Compound, System, Method, Remark, Result
"N_O with an additional H near the a-SiO2/a-InGaZnO4 interface, model 2", 6.4 Å into the amorphous InGaZnO4 from interface 1, HSE06 hybrid DFT, one site in one model; a metastable level; the glass itself may hold the carrier; the defect moves or rebonds away from this site; includes a wider rearrangement of the stack; an unsure charge correction; its depth differs with its charge; this method missed its lab check, (+5/+4) charge transition level above the a-InGaZnO4 VBM 2.55 eV
N_O point defect close to the interface of amorphous Al2O3 on amorphous InGaZnO4, 6.6 Å into the amorphous InGaZnO4 from interface 2, HISS, one site in one model; includes a wider rearrangement of the stack; an unsure charge correction; the same calculation in HSE06 missed its lab check, (+5/-1) charge transition level above the a-InGaZnO4 VBM 2.51 eV